{"formula": "K4PbNp3O12", "sg": "Im-3m", "xc": "r2SCAN", "remark": "has imaginary modes; without LO-TO splitting", "top optical phonon [cm⁻¹]": 745}
{"formula": "GaAlSe2", "sg": "#140", "xc": "r2SCAN", "remark": "has imaginary modes; without LO-TO splitting", "top optical phonon [cm⁻¹]": 416}
{"formula": "Ca2HfZrN4", "sg": "#10", "xc": "r2SCAN", "remark": "without LO-TO splitting", "top optical phonon [cm⁻¹]": 631}
{"formula": "BaSrZnO3", "sg": "#63", "xc": "r2SCAN", "remark": "without LO-TO splitting", "top optical phonon [cm⁻¹]": 525}
{"formula": "Rb2CeO3", "sg": "#12", "xc": "r2SCAN", "remark": "without LO-TO splitting", "top optical phonon [cm⁻¹]": 515}
{"formula": "MgZnS2", "sg": "#115", "xc": "r2SCAN", "remark": "without LO-TO splitting", "top optical phonon [cm⁻¹]": 351}
{"formula": "VW4Se10", "sg": "#160", "xc": "r2SCAN+rVV10", "remark": "without LO-TO splitting", "top optical phonon [cm⁻¹]": 362}
{"formula": "Rb2NaMnF6", "sg": "I4/mmm", "xc": "r2SCAN+U", "remark": "without LO-TO splitting", "top optical phonon [cm⁻¹]": 554}
{"formula": "Ba5Er8Zn4O21", "sg": "#87", "xc": "r2SCAN", "remark": "without LO-TO splitting", "top optical phonon [cm⁻¹]": 609}
{"formula": "Ba5Re3O15Cl", "sg": "#185", "xc": "r2SCAN", "remark": "without LO-TO splitting", "top optical phonon [cm⁻¹]": 932}
{"formula": "Fr2VCl6", "sg": "#139", "xc": "r2SCAN+U+rVV10", "remark": "without LO-TO splitting", "top optical phonon [cm⁻¹]": 328}
{"formula": "CrSe2", "sg": "#164", "xc": "r2SCAN+rVV10", "remark": "without LO-TO splitting", "top optical phonon [cm⁻¹]": 261}
{"formula": "V2MoSe2S4", "sg": "#156", "xc": "r2SCAN+rVV10", "remark": "has imaginary modes; without LO-TO splitting", "top optical phonon [cm⁻¹]": 435}
{"formula": "LiEu(SO4)2", "sg": "#118", "xc": "r2SCAN", "remark": "has imaginary modes; without LO-TO splitting", "top optical phonon [cm⁻¹]": 1214}
{"formula": "Ba6Sc2W3O18", "sg": "#166", "xc": "r2SCAN", "remark": "without LO-TO splitting", "top optical phonon [cm⁻¹]": 859}
{"formula": "BiIn2Se4", "sg": "#74", "xc": "r2SCAN+rVV10", "remark": "without LO-TO splitting", "top optical phonon [cm⁻¹]": 187}